Calculated properties

formula & symmetry & system & theory & result \\
\hline
AmZnSbO & P4/nmm & - & DFT (r2SCAN) & average imaginary part of the interband relative permittivity (800–2500 nm) 11 \\
trigonal Cd2Os(CN)6 & P-31m & - & DFT (r2SCAN) & N 2p orbital occupancy per atom 3.9; VBM-referenced center of mass of the occupied N 2p partial DOS -3.65 eV \\
AuSn$_{2}$P & R3m & - & DFT (r2SCAN) & phosphorus electric field gradient (V$_{zz}$) 1.36 ×10²¹ V/m²; EFG asymmetry (P) 0.00 \\
Ba$_{2}$IrZn$_{2}$ & C2/m & - & DFT (r2SCAN) & Im ε$_{inter}$ at ħω = 0.5 eV 42; Im ε$_{inter}$ at ħω = 0.75 eV 34; Im ε$_{inter}$ at ħω = 1 eV 22; Im ε$_{inter}$ at ħω = 1.25 eV 18; Im ε$_{inter}$ at ħω = 1.5 eV 18; Im ε$_{inter}$ at ħω = 2 eV 15 \\
FrKS & P4/nmm & - & r2SCAN+rVV10 shifted to the HSE06 gap & long-wavelength refractive index 1.94; optical dielectric constant 3.75; index of refraction n for 589 nm light 2.02; zero-frequency electronic birefringence Δn(0) 0.050; 589 nm birefringence 0.059; Abbe number V$_{d}$ 14 \\
CaAgAu$_{2}$ & P4/mmm & - & DFT (r2SCAN) & optical dielectric constant (real part, 633 nm) -12; ε″(633 nm) 12 \\
Ce2Cu2O2TeSe & P4mm & - & DFT (r2SCAN) & d$_{NN}$(Ce–O) 2.36 Å; d$_{NN}$(Cu–Se) 2.50 Å; d$_{NN}$(Cu–Te) 2.65 Å \\
BaPt2In & P63/mmc & - & DFT (r2SCAN) & Ba-5d N(E$_{F}$) per eV per Ba atom 0.28; Pt-5d N(E$_{F}$) per eV per Pt atom 0.22; In-5s N(E$_{F}$) per eV per In atom 0.050; In-5p N(E$_{F}$) per eV per In atom 0.41 \\
C$_{8}$H$_{5}$F$_{6}$NO$_{4}$S$_{2}$ & Fdd2 & - & r2SCAN+rVV10 & magnitude of the S quadrupole coupling constant 10.0 MHz; highest ν$_{NQR}$(S) 5.25 MHz \\
Mg8InAl2 & Imm2 & - & DFT (r2SCAN) & In-5s N(E$_{F}$) per eV per In atom 0.054; In-5p N(E$_{F}$) per eV per In atom 0.56; Al-3p N(E$_{F}$) per eV per Al atom 0.55 \\
CaLa3Ru & Pm-3m & - & DFT (r2SCAN) & optical dielectric constant (real part, 633 nm) -0.73; ε″(633 nm) 13 \\
HfIr$_{4}$Zn$_{2}$Sn & P4/mmm & 119Sn Mössbauer effect & DFT (r2SCAN) & Sn IS vs. CaSnO$_{3}$ or SnO$_{2}$ 1.06 mm/s; electric quadrupole splitting at the tin nucleus 0.19 mm/s; tin electric field gradient (V$_{zz}$) -2.30 ×10²¹ V/m²; EFG asymmetry (Sn) 0.00 \\
Bi$_{3}$SbTe$_{6}$ & R$\bar{3}$m & - & HSE06 + SOC & conduction-band effective mass along the lightest axis 0.13 m_e; largest eigenvalue of the electron effective-mass tensor 1.1 m_e; electron density-of-states effective mass 0.36 m_e; effective conduction band density of states (300 K) 5.5e+18 per cm³; m$_{h}$ 0.16 m_e; hole effective mass along the lightest direction 0.12 m_e \\
Pt$_{2}$AuGa & P4/mmm & - & DFT (r2SCAN) & elastic stiffness constant C$_{11}$ 287 GPa; elastic stiffness constant C$_{12}$ 141 GPa; elastic stiffness constant C$_{13}$ 173 GPa; elastic stiffness constant C$_{33}$ 245 GPa; elastic stiffness constant C$_{44}$ 49.2 GPa; elastic stiffness constant C$_{66}$ 36.5 GPa \\
Y$_{2}$SnN & P6$_{3}$/mmc & - & DFT (r2SCAN) & computed band-gap energy 0.00 eV \\
Sr$_{2}$Pd$_{3}$In & R$\bar{3}$m & - & DFT (r2SCAN) & Im ε$_{inter}$ at ħω = 0.5 eV 34; Im ε$_{inter}$ at ħω = 0.75 eV 45; Im ε$_{inter}$ at ħω = 1 eV 41; Im ε$_{inter}$ at ħω = 1.25 eV 32; Im ε$_{inter}$ at ħω = 1.5 eV 20; Im ε$_{inter}$ at ħω = 2 eV 11 \\
MnPtZn$_{2}$ & I4/mmm & - & DFT (r2SCAN) & max. atomic-sphere spin moment m$_{s}$ 3.97 μB \\
Ca3InN3 & Cmcm & - & hybrid DFT (HSE06) & computed band-gap energy 0.94 eV \\
NaYbSe$_{2}$ & P6$_{3}$/mmc & - & r2SCAN+rVV10 & Yb 5d orbital occupancy per atom 2.0; Yb 4f orbital occupancy per atom 13.3; barycentre of the filled part of the Yb 4f band referenced to the Fermi energy -1.48 eV; Se 4p orbital occupancy per atom 4.8; barycentre of the filled part of the Se 4p band referenced to the Fermi energy -1.79 eV \\
τ-Ni$_{20}$AlB$_{14}$ & - & - & DFT (r2SCAN) & average Bader volume of Ni 9.6 Å3; average Bader volume of Al 4.5 Å3; average Bader volume of B 7.0 Å3 \\
YInTe$_{2}$ & C2/m & - & r2SCAN+rVV10 & hole effective mass at 11° from the a* axis 0.22 m_e; hole mass along the b-axis 0.55 m_e; hole effective mass m$_{h}$* at 11° from [001] 1.2 m_e \\
CaIr$_{6}$Ge$_{3}$Si & P$\bar{6}$m2 & - & DFT (r2SCAN) & cell volume per atom 15.4 Å^3/atom \\
Cu$_{3}$CoO$_{6}$ & Cmmm & - & r2SCAN+U & optical dielectric constant (real part, 633 nm) 5.0; ε″(633 nm) 15 \\
Ca$_{2}$Ag$_{2}$Zn & P4/mbm & - & DFT (r2SCAN) & Im ε$_{inter}$ at ħω = 0.5 eV 43; Im ε$_{inter}$ at ħω = 0.75 eV 46; Im ε$_{inter}$ at ħω = 1 eV 38; Im ε$_{inter}$ at ħω = 1.25 eV 21; Im ε$_{inter}$ at ħω = 1.5 eV 14; Im ε$_{inter}$ at ħω = 2 eV 6.9 \\
Y$_{2}$Co$_{17}$C & C2/m & - & DFT (r2SCAN) & Y 4d orbital occupancy per atom 2.3; barycentre of the filled part of the Y 4d band referenced to the Fermi energy -2.88 eV; Co 3d orbital occupancy per atom 7.7; barycentre of the filled part of the Co 3d band referenced to the Fermi energy -2.89 eV; C 2p orbital occupancy per atom 3.5; barycentre of the filled part of the C 2p band referenced to the Fermi energy -4.84 eV \\
W$_{3}$Mo$_{3}$B$_{4}$ & Amm2 & - & DFT (r2SCAN) & CIELAB lightness 82; CIE a* 1; b* 10; C* 10 \\
TiMoN2 & P4/mmm & - & DFT (r2SCAN) & shear elastic modulus 137 GPa; elastic modulus 355 GPa; ν 0.29; density 7.23 g cm⁻³; bulk modulus 288 GPa; universal elastic anisotropy index 1.8 \\
Ca2Ir2Al & Immm & - & DFT (r2SCAN) & electronic DOS at the Fermi energy 0.33 per eV per atom \\
Cs$_{5}$BrF$_{4}$ & C2/m & - & hybrid DFT (HSE06) & computed minimum vertical gap between the valence and conduction bands 5.80 eV; computed band gap in the presence of spin-orbit coupling 5.74 eV \\
Sr$_{3}$AtO$_{7}$ & Cm & - & DFT (r2SCAN) & average Bader volume of Sr 17.8 Å3; average Bader volume of At 11.5 Å3; average Bader volume of O 16.3 Å3 \\
CuAu-ordered CuInTe$_{2}$ & - & - & r2SCAN+rVV10 & average Cu Bader charge 0.21 e; average In Bader charge 0.80 e; average Te Bader charge -0.51 e \\
LuNi & Pnma & - & DFT (r2SCAN) & maximum ρλ over the transport axes 24.4 ×10⁻¹⁶ Ω m² \\